Simulation summary

Compound, System, Method, Remark, "Integrated IR absorption intensity per cell, summed over both in-plane polarisations [km/mol]"
Q³ α-cristobalite SiO2(101) surface (4.9 SiOH nm⁻²), "band of the bend of OH bonded to Si (mixed with the Si-O stretch of OH bonded to Si; motion of the slab's own bonds; 4 modes per cell) at the reacting site before the step O-H* + RuCpEt(CO)2 → O-Ru(C5H5)(CO)2* + C2H6, simulation cell of 1.6 nm²", DFT (PBEsol), "not checked against measurements; rough, from few k-points", 410